Within DFT-PBE, the (100) surface of matlockite-type SrFBr (6.3 Å film) (remark: doubtful: it includes the strain energy of another functional's geometry) is found to have a specific surface energy of 0.49 J/m2.

The (111) surface of fluorite-type platinum dialuminide (10.2 Å film) was studied in PBEsol+SOC (remark: doubtful: it includes the strain energy of another functional's geometry), where its specific surface energy equals 1.31 J/m2.

In the lab, Si3N4 (phase not stated) shows a mean surface energy of 1.8 J/m² (clean powder surface). The (0001) surface of beta-trisilicon tetranitride (4.4 Å film) was studied in DFT-PBE (remark: doubtful: it includes the strain energy of another functional's geometry), where its specific surface energy equals 2.83 J/m2.

Within DFT-PBE, the (100) surface of WTi [Cmmm, no. 65] (9.4 Å film) (remark: doubtful: it includes the strain energy of another functional's geometry) is found to have a specific surface energy of 2.66 J/m2.

Within DFT-PBEsol, the (100) surface of In2AlAs3 [I-4m2] (10.5 Å film) is found to have a specific surface energy of 0.63 J/m2.

The (001) surface of MoW₂Si₆ [C222, no. 21] (6.6 Å film) was studied in SCAN (remark: doubtful: it includes the strain energy of another functional's geometry), where its specific surface energy equals 2.29 J/m2.

In the lab, Au (Fm-3m) shows a mean surface energy of 1.4 J/m² (solid-vapor). Within PET-OMat-S (machine-learned potential), the (111) surface of Au [Fm-3m] (16.8 Å film) is found to have a specific surface energy of 0.62 J/m2.

Within PET-OMat-S (machine-learned potential), the (110) surface of MgLaSi [I4₁md, no. 109] (6.1 Å film) is found to have a specific surface energy of 0.84 J/m2.

The (100) surface of Al₆CuPt₂ [I4/mmm, no. 139] (8.3 Å film) was studied in DFT-PBE, where its specific surface energy equals 1.32 J/m2.

The (0001) surface of hexagonal trisodium antimonide [P6₃/mmc, no. 194] (14.2 Å film) was studied in DFT (LDA) (remark: doubtful: it includes the strain energy of another functional's geometry), where its specific surface energy equals 0.32 J/m2.

The (110) surface of calcium bromide chloride (CaBrCl) [P2/m, no. 10] (10.6 Å film) was studied in DFT-r2SCAN, where its specific surface energy equals 0.32 J/m2.

Within r2SCAN+rVV10, the (112̄0) surface of ordered Mg₀.₅Zn₀.₅O [P3m1, no. 156] (4.9 Å film) (remark: doubtful: it includes the strain energy of another functional's geometry) is found to have a specific surface energy of 1.46 J/m2.

The (112̄0) surface of Al₂CS [R3m, no. 160] (8.7 Å film) was studied in DFT-r2SCAN, where its specific surface energy equals 1.31 J/m2.

The (112̄0) surface of ordered Ba₀.₅Sr₀.₅F₂ [R3̄m, no. 166] (6.4 Å film) was studied in DFT-PBE, where its specific surface energy equals 0.45 J/m2.

Within LDA+U, the (001) surface of dicalcium cuprate (Ca₂CuO₃) [Immm, no. 71] (18.1 Å film) (remark: doubtful: it includes the strain energy of another functional's geometry) is found to have a specific surface energy of 1.04 J/m2.

Measurements on TiO2 (rutile, P42/mnm) find a mean surface energy of 2.2 J/m² (surface enthalpy). Within SevenNet-l3i5 (machine-learned potential), the (010) surface of titanium(IV) oxide (TiO₂) [Pnma, no. 62] (3.8 Å film) is found to have a specific surface energy of 0.33 J/m2.